[HSE06] AlAsGa₂P₂ (P3̄m1), external pressure of 6 GPa: density of states within about 0.2 eV of the Fermi level = 0.267 states/eV per atom